Formula & Space group & System & Method & Remark & Work function [eV] \\
\hline
Ti6Al2O & P-3m1 & (0001) surface, 18.5 Å film & vdW-DF-C09 & - & 4.16 \\
orthorhombic SrAg$_{2}$GaSn(010) surface & Imm2 & 9.0 Å film & r2SCAN & - & 3.64 \\
tetragonal ordered Mg$_{0.5}$Zn$_{0.5}$Pd(110) surface & P4/mmm & 6.2 Å film & vdW-DF3-opt1 & - & 4.41 \\
orthorhombic WRh$_{5}$(010) surface & Amm2 & 5.4 Å film & HSE06 & - & 4.54 \\
hexagonal LaCu$_{3}$Ge$_{2}$(10-10) surface & P6$_{3}$/mmc & 7.1 Å film & LDA & - & 3.69 \\
Co2PtTe6 & P-31m & (11-20) surface, 13.4 Å film & HSE06 & - & 5.36 \\
AgCu4Zn5 & P4/mmm & (110) surface, 6.0 Å film & PBEsol & - & 4.63 \\
monoclinic Sn$_{2}$Si$_{5}$C(010) surface & Cm & 9.6 Å film & PBEsol & - & 4.74 \\
monoclinic NiV$_{2}$Se$_{6}$ & C2/m & sheet, 1 layer & SG4 & - & 5.06 \\
orthorhombic IrCo(001) surface & Pnma & 10.3 Å film & HSE06 & doubtful & 4.63 \\
ZrAuAl$_{2}$ & - & (001) film, about 13 Å thick (on the ordered crystal's own axes), with Sn for the outermost Al & HSE06 & - & 4.65 \\
tetragonal CrAl(110) surface & P4/nmm & 12.6 Å film & r2SCAN & - & 4.67 \\
orthorhombic ScHfNi(001) surface & Pnma & 11.4 Å film & HSE06 & - & 2.92 \\
orthorhombic Ta$_{5}$Ru$_{6}$Cu(001) surface & Immm & 6.6 Å film & HSE06 & - & 4.91 \\
hexagonal ordered YAs$_{0.5}$Sb$_{0.5}$(11-20) surface & P6$_{3}$/mmc & 10.4 Å film & HSEsol & doubtful: this k-mesh is coarse for a metal & 4.03 \\
tetragonal RuPtNi$_{2}$Al$_{4}$(110) surface & P4mm & 8.5 Å film & HSE06 & - & 4.89 \\
TiAgIn & C2/m & (100) surface, 21.4 Å film & HSE06 & - & 4.08 \\
orthorhombic VWMo$_{2}$Si$_{8}$(010) surface & Cmm2 & 3.9 Å film & PBEsol & - & 4.42 \\
Ti4In2C & I41/amd & (001) surface, 19.1 Å film & HSE06 & - & 4.00 \\
tetragonal CaScSe$_{2}$(100) surface & P4/nmm & 6.0 Å film & vdW-DF-cx & - & 2.65 \\
orthorhombic Sc$_{6}$NiZn$_{5}$(010) surface & Cmmm & 6.9 Å film & PBEsol & - & 4.01 \\
IrIn3 & Pnma & (100) surface, 11.2 Å film & HSE06 & - & 4.31 \\
tetragonal TiPt$_{7}$(100) surface & I4/mmm & 9.7 Å film & PBEsol & - & 5.38 \\
monoclinic AgSbSe$_{3}$(100) surface & C2/m & 20.4 Å film & MS1 & - & 5.23 \\
trigonal Ag$_{5}$Cu(11-20) surface & P-3m1 & 8.5 Å film & HSE12s & doubtful & 4.05 \\
monoclinic Mg$_{7}$Zn$_{2}$Al$_{2}$(010) surface & C2/m & 8.2 Å film & HSE06 & - & 3.50 \\
Ti2Ga3 & P4/m & (110) surface, 8.8 Å film & r2SCAN & - & 3.73 \\
tetragonal AuCu$_{2}$Zn(100) surface & I-4m2 & 9.4 Å film & r2SCAN+rVV10 & - & 4.62 \\
monoclinic TaRuSi(010) surface & P2$_{1}$/m & 7.4 Å film & PBEsol & - & 4.61 \\
K2NbCl2Br4 & C2/m & (001) surface, 11.8 Å film & SCAN+rVV10 & - & 4.25 \\
tetragonal Sc$_{5}$Ag$_{4}$In(110) surface & P4/mmm & 7.2 Å film & PBEsol & - & 3.68 \\
tetragonal VPtGa(110) surface & I4mm & 9.8 Å film & v2-sregTM & - & 4.51 \\